DFT results

Formula & Space group & System & Theory & Result \\
\hline
MgTe & F-43m & +0.8% biaxial strain in the (001) plane & r2SCAN meta-GGA & E(ε) − E(0) 0.551 meV/atom; direction-averaged in-plane stress σip (positive for tension) 0.311 GPa \\
Ta2MoAsP2 & Amm2 & - & PBEsol+DMFT & maximum long-time d-shell magnetic moment in the paramagnetic phase 0.110 Bohr magnetons; largest equal-time local magnetic moment of any d shell 1.748 Bohr magnetons; effective mass enhancement 1.059 \\